Computed values

Calculations on HfGe₂N₄ (space group I4̄2d) with DFT (PBEsol) yield an atomic volume of 11.5 Å3/atom.